HSE06 predicts that AlSiO3 (space group P-31m, #162) ((0001) plane strained biaxially by +1%) has a strain component in the direction normal to (0001) of -0.588 %.